Simulation summary

CdGa32Al3N36 in P3m1, neutral N vacancy (VN); r2SCAN; change of the net moment by a vacancy: -0.84 μB
Ag7V8O24 in P2, neutral O vacancy (Vac(O)); r2SCAN; change of the net moment by a vacancy: -1.55 μB
Sm4RhSn4 in C2/m, neutral Sn vacancy; r2SCAN (remark: 4f moments left out); change of the net moment by a vacancy: 0.00 μB
Sr2MgCdAs2Te in R3m, neutral Te vacancy (VTe); r2SCAN+rVV10; change of the net moment by a vacancy: 0.00 μB
In2Ti8N7 in P-6m2, neutral In vacancy (VIn); LDA; change of the net moment by a vacancy: 0.00 μB
RbBaPdTaO6 in F-43m, neutral O vacancy (VO); r2SCAN+rVV10; change of the net moment by a vacancy: 0.00 μB
SrCa2Cd2As2Se2 in R-3m, neutral Se vacancy (VSe); r2SCAN; change of the net moment by a vacancy: 0.00 μB
Hf2SnN4 in Imma, neutral N vacancy; r2SCAN; change of the net moment by a vacancy: 1 μB
La4Gd12Al16O47 in Pm, neutral Gd vacancy (VGd); r2SCAN; change of the net moment by a vacancy: 8 μB
VAs2O5 in C2/c, neutral As vacancy (Vac(As)); r2SCAN+U; change of the net moment by a vacancy: 1 μB
Ag2SiAs2 in I-42d, neutral Ag vacancy (VAg); r2SCAN+rVV10; change of the net moment by a vacancy: 0.00 μB
Ru2TaO6 in P4_2/mnm, neutral O vacancy (VO); r2SCAN; change of the net moment by a vacancy: 0.62 μB